compound  space group  case  functional  remark  result
the reaction Ti(N(CH3)2)(NH2)* + H* → Ti(NH2)* + HN(CH3)2* on N/Ti-terminated TiN(100)  -  -  harmonic transition-state theory on r2SCAN+rVV10//rev-vdW-DF2  the same calculation in rev-vdW-DF2 missed its lab check on barriers; the saddle is only one stage's, and another may be higher; DFT didn't follow the whole path  log10 k_fwd (s⁻¹ per site, unit coverages) at 200 °C -8.9; log10 k_fwd (s⁻¹ per site, unit coverages) at 300 °C -5.0; log10 k_fwd (s⁻¹ per site, unit coverages) at 400 °C -2.3; log10 kb (s⁻¹ per site, unit coverages) at 300 °C 7.0
amorphous SiO2 with 4.1 OH per nm²  -  reaction O-[C5H13O2Si]* + HfCp(NMe2)3 → O-Hf(C5H5)(NMe2)2* + [C5H13O2Si]NMe2 (HfCp(NMe2)3 = (cyclopentadienyl)tris(dimethylamido)hafnium) at a full inhibitor layer of trimethoxy(propyl)silane (bound by Si(nPr)(OMe)3 + H* → SiC5H13O2* + CH4O; 2.8 per nm²), less one molecule per cell,, 1.45 nm² cell  optB88-vdW//r2SCAN+rVV10  not checked against measurements; one patch of a glass that a learned potential made; the slab has a lower form  reaction energy from the separated reactants to the adsorbed products 0.55 eV
Ti at the Cu/β-Si3N4 coincidence phase boundary, (111) plane of Cu against (0001) plane of β-Si3N4  -  substituting for Cu on the interface plane, one solute atom per 0.50 nm², matched at 9:1 surface cells, rotated by 0°, Si3N4 strained by -0.3% and -0.3%  DFT (r2SCAN)  not checked against measurements; an idealized interface, with no sites tried inside the Si3N4  solute segregation energy, referenced to a substitutional site in bulk Cu (negative values favour segregation) -0.80 eV
electron-impact ion-pair formation from gas-phase ZrCl2Br giving ZrCl2⁺ and Br⁻  -  -  ωB97M-V//ωB97X-D3(BJ)  not checked against measurements  minimum energy thermochemically required for the reaction at 0 K 8.49 eV
Al-terminated Al3Ta(110) with an adlayer of F atoms  -  slab cell with a surface area of 1.4 nm²  optB88-vdW//rev-vdW-DF2  not checked against measurements; the surface itself rearranges; at best metastable in rev-vdW-DF2; lies above a mixture of thinner and denser layers in rev-vdW-DF2; may be far too high, as forms that rebuild the surface were set aside  adlayer formation energy per adsorbate at 17.2/nm², with gas-phase F2 as the reference state -4.39 eV
monoclinic ZrO2  P21/c  N on O's site next to interstitial H, charge +2, on the O site with 3 Zr at 2.05 to 2.16 Å, atom: Zr with 6 O at 2.10 to 2.23 Å and 1 N at 2.30 Å, 2.3 Å from the defect  PBEsol ΔSCF on r2SCAN geometries  such values missed their lab check, which had only other elements  Zr 3d BE shift vs. pristine crystal 0.28 eV
beta-Si3N4  -  point defect Fe_Si, overall spin moment 4 μB when the defect charge is 0, 5 μB when it is -1  DD-r2SCAN  the spin is unsure; may be a broken-symmetry spin state  (0/1-) CTL above the VBM 1.26 eV; (0/1-) CTL below the CBM 5.69 eV
gaseous WOBr3  -  name: tribromooxotungsten  ωB97M-V without VV10//ωB97X-D3(BJ)  not checked against measurements  mean electronic polarisability at zero frequency 16.2 Å³
adsorbed SiH3(NiPr2) on the hydroxylated (-111) surface of monoclinic HfO2, with 2.3 terminal and 2.3 bridging OH groups per nm²  -  molecularly adsorbed at 0.76 per nm²  r2SCAN+rVV10  not checked against measurements  E_slab+ads − E_slab − E_ads,free -1.08 eV
diamond cubic Si  Fd-3m  In on Si's site, in its lowest form at each charge  hybrid DFT (HSE06)  -  (0/-1) charge transition level above the VBM at -1.5% hydrostatic volume change 0.123 eV; (0/-1) charge transition level above the VBM at +1.5% hydrostatic volume change 0.129 eV; Ev-referenced 0/-1 charge-state transition energy at -2% biaxial strain in the (001) plane, most favourable orientation 0.101 eV; Ev-referenced 0/-1 charge-state transition energy at +2% biaxial strain in the (001) plane, most favourable orientation 0.037 eV; Fermi level above EV at which the stable charge state changes between 0 and -1, for the lowest-energy defect orientation at -1% strain under uniaxial stress along [110] 0.101 eV; Fermi level above EV at which the stable charge state changes between 0 and -1, for the lowest-energy defect orientation at +1% strain under uniaxial stress along [110] 0.113 eV
amorphous Si2N2O  -  reaction Si-N + H2O → Si-OH + H-N of one molecule with one Si-N bond, mean over 3 typical bonds  r2SCAN on r2SCAN+rVV10 geometries  barely checked against measurements; a learned potential made the glass; probably about 0.2 eV too low, to judge by coupled cluster on molecules; at some sites the attacked bond doesn't fully break  relative TS energy ΔETS (w.r.t. the gas-phase reactant and guest-free glass) 2.55 eV
Cu  Fm-3m  pair of substitutional Ru and F atoms on the Cu sublattice, supercell size 108 sites, actual separation 4.34 Å, lattice-site separation 4.37 Å, 1 shared neighboring host atom  DFT (r2SCAN)  -  shortest fluorine-copper distance 2.23 Å; off-centre shift of fluorine relative to its lattice site 0.40 Å
gaseous ZrHCl⁻  -  doublet, anion of: chlorohydridozirconium  ωB97X-D3(BJ)  -  harmonic vibrational wavenumber (mode 1 of 3, in increasing order) 168 cm-1; harmonic vibrational wavenumber (mode 2 of 3, in increasing order) 324 cm-1; harmonic vibrational wavenumber (mode 3 of 3, in increasing order) 1418 cm-1
gaseous Ru(CO)4(PF3)⁻  -  doublet, anion of: tetracarbonyl(trifluorophosphine)ruthenium  ωB97X-D3(BJ)  -  net atomic charge of ruthenium in the Hirshfeld scheme 0.08 e; algebraically smallest Hirshfeld charge of an individual carbon monoxide ligand -0.33 e; maximum Hirshfeld partial charge among the CO ligands -0.17 e; Hirshfeld charge of the trifluorophosphine ligand -0.19 e; integrated spin density on the Ru atom (Hirshfeld partitioning) 0.23; lowest Hirshfeld spin population among the carbonyl ligands 0.03
the gas-phase ion-pair formation e⁻ + AlCl2(NiPr2) → AlCl2⁻ + NiPr2⁺ (rearranged) + e⁻  -  -  ωB97M-V//ωB97X-D3(BJ)  not checked against measurements  minimum energy thermochemically required for the reaction at 0 K 6.68 eV
N on O's site in amorphous In-Ga-Zn oxide (In:Ga:Zn = 2:2:1)  -  at an O site originally bonded to In at 2.04 Å, In at 2.06 Å, In at 2.07 Å  HISS  a learned potential made the glass; not checked against measurements, and a related check on crystals missed; a single hole may be bound too weakly; one site in one model  effective U parameter (correlation energy) 0.11 eV
aqueous half-reaction [MoO3F2(H2O)]²⁻ + e⁻ ⇌ [MoO2F2(OH)2]³⁻  -  -  PBE0-D3(BJ)/SMD//B3LYP-D4 with no outer waters and a literature proton hydration energy  the same calculation in ωB97M-V/SMD missed its lab check; the method's mean absolute error on like measurements is 0.38 V  standard reduction potential vs. SHE -1.61 V
amorphous oxide of In and Zn in the atomic ratio 1:3  -  In atom (bonded to 6 O; 3.81 Å from the defect) at an O vacancy (charge +2; the missing O was bonded to 2 In and 2 Zn; nearest metals Zn at 1.8 Å, Zn at 2.4 Å, In at 2.6 Å, Zn at 2.6 Å and In at 2.7 Å)  LAK on r2SCAN geometries  such values missed their lab check, which had only other elements; a learned potential made the glass  ¹¹⁵In NMR quadrupolar coupling parameter C_Q -113 MHz
SiGe  F-43m  recoiling Ge atom, bonded to 4 Si, 144-atom cell at 0 K, kicked along [-0.2 -1 -0.57], 29° from pointing at a bonded neighbour, on a line that passes 1.2 Å from the Si atom 2.1 Å ahead, one trajectory after a recoil of 22.6 eV  r2SCAN molecular dynamics  -  kinetic energy of the primary knock-on atom at 5.69 fs 21.16 eV; kinetic energy of the primary knock-on atom at 8.73 fs 19.05 eV; kinetic energy of the primary knock-on atom at 11.95 fs 16.12 eV; kinetic energy of the primary knock-on atom at 17.38 fs 12.07 eV; kinetic energy of the primary knock-on atom at 26.29 fs 9.57 eV; kinetic energy of the primary knock-on atom at 40.17 fs 6.65 eV
W substituting for Al at the (101)[010] symmetric tilt grain boundary in θ-CuAl2  -  substituting on the most compressed Al site, one solute atom per 0.92 nm²  DFT (r2SCAN)  not checked against measurements; a lower structure of the clean boundary exists  segregation energy E_seg (zero: solute substituting in bulk CuAl2, negative: bound) 0.43 eV
Rh on Ir(100) in pseudomorphic registry  -  1 ML film  r2SCAN+rVV10  -  work function (WF) 5.12 eV; shortest adlayer–Ir(substrate) interatomic distance, first adlayer 2.63 Å; Bader partial charge per atom in the first layer -0.01 e; magnitude of the Hirshfeld spin moment per top-layer atom 0.00 μB; d-band center (εd) of the topmost layer relative to EF -1.86 eV
amorphous In-Ga-Zn oxide (In:Ga:Zn = 3:1:2)  -  In atom (with a share of the trapped electrons; neighbours O at 2.27, 2.33 and 2.35 Å; nearest metal Zn at 3.32 Å; 1.66 Å from the defect) at an O vacancy (charge 0; the missing O was bonded to 2 In and 1 Ga; nearest metals In at 1.7 Å, In at 2.3 Å, Ga at 2.4 Å, Ga at 3.1 Å and Zn at 3.5 Å)  LAK on r2SCAN geometries  such values missed their lab check, which had only other elements; a learned potential made the glass; it may ionize in a larger cell  ¹¹⁵In NMR quadrupolar coupling parameter C_Q 109 MHz; quadrupolar asymmetry parameter ηQ 0.65
pristine W(110)  -  reaction C4H11OSi* + H2O → SiMe3(OMe) + OH* at a full inhibitor layer of methoxytrimethylsilane (bound by SiMe3(OMe) → SiC4H11O* + ½ H2; 2.7 per nm²), at a gas pressure of 10 Pa, in a 1.48 nm² simulation cell  transition-state theory on r2SCAN+rVV10  this method missed its lab check on layers' densities and losses; some of the layer's molecules broke further as it was packed  activation energy for reaction out of the adsorbed state from the Arrhenius equation at 250 °C 0.55 eV; log10(A / s⁻¹) for the reaction from the adsorbed state at 250 °C 11.2; base-10 logarithm of the unimolecular rate constant from the adsorbed state in s⁻¹ at 250 °C 5.9; log10 kr (reverse reaction, kr in s⁻¹) at 250 °C 1.7; log10 of the reactive sticking probability at 250 °C -6.3
ZnGaInO4  P2/m  W_In–Zn_Ga, ordered Ga/Zn rows, defect charge +2, site: In, nearest neighbors: 6 × O at 2.15–2.21 Å  DFT (r2SCAN)  -  net Bader charge of one oxygen atom located 0.8 Å from the centre of the defect -1.14 e; net Bader charge of one zinc atom located 1.8 Å from the centre of the defect 1.34 e; net Bader charge of one oxygen atom located 2.1 Å from the centre of the defect -1.28 e; net Bader charge of one oxygen atom located 2.3 Å from the centre of the defect -1.21 e; net Bader charge of one oxygen atom located 2.4 Å from the centre of the defect -1.25 e; net Bader charge of one zinc atom located 2.9 Å from the centre of the defect 1.34 e
bare Ir(111) surface  -  surface Ir atom (bonded to 9 Ir, and to N of the adsorbate; 0.1 Å above the adsorbate-free surface's top heavy atom; one of 2 alike) beside reacted SiH(NMe2)3 (split into C6H18N3Si (on Ir) and H (on Ir)), θ = 0.98 nm⁻²  r2SCAN on r2SCAN+rVV10 geometries  other products may be lower  ground-state q_Bader(Ir) 0.07 e; QTAIM charge of Ir in the presence of the core hole, including the hole's charge -0.09 e
gaseous Mo(PhEt)(CO)3  -  name: tricarbonyl(ethylbenzene)molybdenum  binary-encounter-Bethe (BEB) theory on Hartree-Fock orbitals with an ωB97M-V threshold  not checked against measurements; Hartree-Fock's electronic state may differ from DFT's  maximum total EI cross section 30.4 Å²; electron energy at which the ionization cross section peaks 80 eV
gas-phase addition Nb((CH3)3CN)(N(CH3)2)3 + SiH4 → NbH(SiH3NC(CH3)3)(N(CH3)2)3  -  -  ωB97M-V//ωB97X-D3(BJ)  not checked against measurements  heat of reaction ΔH at 298 K -11.3 kJ mol⁻¹; reaction free energy ΔG at 100 °C and 1 bar 51.5 kJ mol⁻¹; reaction free energy ΔG at 200 °C and 1 bar 68.0 kJ mol⁻¹; reaction free energy ΔG at 300 °C and 1 bar 84.2 kJ mol⁻¹; reaction free energy ΔG at 400 °C and 1 bar 100.2 kJ mol⁻¹
polar Pca2₁ ZrO2 containing Sc on 6.25% of cation sites together with compensating O-site vacancies on 1.56% of O sites  -  (111) film, -3% biaxial strain, Zr30Sc2O63 SQS cell, homogeneous polarization switching via the tetragonal phase  HSE06 on r2SCAN+rVV10 geometries  not checked against measurements; the path passes a structure below both polar states  energy barrier for polarization reversal 11.2 meV per formula unit
AlRu  Pm-3m  [111] tensile test at a constant confining pressure of 4 GPa, other stresses relaxed, stress and strain measured from the hydrostatically compressed state  DFT (r2SCAN)  run without spin, though a magnetic state lies lower at the highest stress  frequency of the softest non-translational phonon mode in a small supercell under 10% tensile strain (negative values denote imaginary modes) 2.68 THz; frequency of the softest non-translational phonon mode in a small supercell under 12.5% tensile strain (negative values denote imaginary modes) 1.77 THz
ZrHfO4  Pc  C_O–V_O, polar orthorhombic phase, Hf and Zr in alternate (001) planes, charge +3, spin 1/2, on the O site with 1 Hf and 2 Zr at a mean 2.11 Å and the O site with 2 Hf and 1 Zr at a mean 2.11 Å, about C1 symmetry, nucleus: Zr with 7 O at 2.09 to 2.29 Å, 3.18 Å from the atom with the most spin  PBEsol on HSE06 geometries  the isotropic part lacks core polarization  ⁹¹Zr dipolar hyperfine term T (A∥ = a_iso + 2T) -3.32 MHz
intermediate of the gas-phase oxidative addition Ru(dmbd)(CO)2 + H2 → RuH2(dmbd)(CO)2  -  singlet, with both the old and the new bonds; dmbd: 2,3-dimethylbutadiene  ωB97M-V//ωB97X-D3(BJ)  not checked against measurements  H_rel (298 K, separated reactants as zero) -77.8 kJ mol⁻¹
an O vacancy near the interface of amorphous HfO2 on amorphous InGaZnO4  -  6.7 Å into the amorphous InGaZnO4 from interface 2, total charge 0, reaction: the O vacancy + H2 → 2 H on its cations  hybrid DFT (HSE06)  one path at one site in one model; may include a change elsewhere in the stack; the products have a lower arrangement; not checked against measurements  backward barrier 1.05 eV